Simulation summary

## Ge6Se2Te3S (C2)
PBEsol results
average nearest-neighbor distance at the 6-coordinate Ge site: 2.888 angstrom